calcite-type BGaO3 (space group #167) by r²SCAN+rVV10 → bulk modulus B 220 GPa
ordered Sc0.75In0.25N (space group #221) by r2SCAN → bulk modulus B 206 GPa
ZrNbCu2 (space group Amm2) by PET-OMat-S (machine-learned potential) → bulk modulus B 126 GPa
half-Heusler BiNiY (space group #216) by PBE → bulk modulus B 80 GPa
ordered Sc0.5In0.5N (space group #156) by PET-OMat-S (machine-learned potential) → bulk modulus B 128 GPa
Y2Sc2AlN5 (space group C2/m) by PET-OMAD-S (machine-learned potential) → bulk modulus B 176 GPa
hcp Ru (space group P63/mmc) by EAM (force field) → bulk modulus B 459 GPa; vs experiment: bulk modulus = 320.8 GPa (298 K, isothermal)
CsCl-type YZn by LDA → bulk modulus B 68 GPa; vs experiment: bulk modulus = 62 GPa
ordered Sn0.1Si0.4Ge0.5 (space group #82) by PET-OMat-S (machine-learned potential) → bulk modulus B 65 GPa
O6PbSrTi2 (space group #225) by SevenNet-l3i5 (machine-learned potential) → bulk modulus B 167 GPa
GeHfO4 (space group #119) by PET-OMat-S (machine-learned potential) → bulk modulus B 174 GPa; vs experiment: GeHfO4 (I41/a): bulk modulus = 242 GPa
SSeTe2Zn4 (space group #5), C2 order by PET-OMat-S (machine-learned potential) → bulk modulus B 50 GPa
Al3CoPtRu (space group #99) by PET-OMat-S (machine-learned potential) → bulk modulus B 182 GPa
AlB2 (space group #191), on the lattice of MgB2 by PBE → bulk modulus B 115 GPa; vs experiment: unstrained AlB2 (P6/mmm): bulk modulus = 170 GPa
γ-ClCu by PW91 → bulk modulus B 50 GPa; vs experiment: bulk modulus = 39.3 GPa (sphalerite)
Sc2In3AlN6 (space group Pm) by SevenNet-l3i5 (machine-learned potential) → bulk modulus B 178 GPa